Within PET-OMAD-S (machine-learned potential), MgCdHg2Te4 in Pmm2 is found to have a ΔHf of -0.36 eV/atom. Within DFT-LDA, Ru7Co in Fm-3m, No. 225 (biaxial ε∥ = -1.6%, (001) plane) is found to have an atomic volume of 12.6 Å³/atom. Within DFT (r2SCAN), rocksalt TiC (uniaxial [110] strain of +1%, laterally clamped) is found to have a D(E) averaged from about 0.2 eV below to about 0.2 eV above EF of 0.128 states/eV per atom, a strain energy of 1.478 meV atom⁻¹ and a σ (uniaxial, tension positive) of 4.931 GPa. TiCo in Pm-3m, No. 221 (-2.4% [111] uniaxial strain) was studied in PBEsol+SOC (remark: doubtful), where its maximum atom-resolved spin moment equals 0.666 Bohr magnetons.